Simulation summary

## rhombohedral Pb2 S1 Se1 (No. 166)
GGA-PBE results
K0: 50 GPa